Computed values

WC predicts that neutral indium on the gold site (site 2 of 6) in Au12AgIn3 in Amm2 (32-atom cell, chemical potentials of the pure elements) (remark: doubtful: it includes the strain energy of another functional's geometry) has a formation enthalpy of -0.12 eV. r2SCAN+rVV10+SOC predicts that cadmium at the indium position (site 1 of 3) in In3GaP2Sb2 in Pm (1 of 12 replaced) has a N(E) within ~0.4 eV of EF of 0.121 states/eV per atom. r2SCAN+D4 gives NaHS in R3m a heat of formation of -0.85 eV per atom. In experiments on NaHS (R-3m), the formation enthalpy is -56.76 kcal/mol. SevenNet-0 (machine-learned potential) predicts that ruthenium at the aluminum position in delafossite CuAlO2 in R-3m (1 of 7 replaced) has a substitutional energy of 6.46 eV. mBEEF predicts that CaTl3 in Pm-3m has a N(E) within ~0.2 eV of EF of 0.518 states/eV per atom and a mean carrier speed at the Fermi energy of 9.306 10⁵ m/s. WC gives silver at the copper position in Mg3Y2Cu in R-3m (1 of 4 replaced) a N(E) within ~0.4 eV of EF of 0.965 states/eV per atom. r2SCAN gives KNaCd2Sb2 in P-3m1 a heat of formation of -0.46 eV per atom. HSE06 gives barium at the strontium position in SrYIr4 in F-43m (1 of 4 replaced) a substitutional energy of 0.90 eV. rMS-RPBEl gives Hf4GePN2 in P-6m2 a N(E) within ~0.4 eV of EF of 0.322 states/eV per atom. PET-OMat-S (machine-learned potential) predicts that Ir4CuPd3 in C222 has a mean atomic volume of 14.4 Å³ per atom. PET-MAD-S 1.6 (machine-learned potential) gives a neutral vacancy on the calcium sublattice in Ca4GaSb in P4/mmm (24-atom cell, chemical potentials of the pure elements) a formation enthalpy of 1.75 eV. DD-r2SCANH predicts that selenium at the bromine position in ordered FrCl0.25Br0.75 in Pm-3m (1 of 12 replaced) has a theoretical ε(lowest unoccupied) − ε(highest occupied) of 3.829 eV, a total spin moment ms of the cell of 1 Bohr magnetons and a maximum site-projected spin moment of 0.518 Bohr magnetons.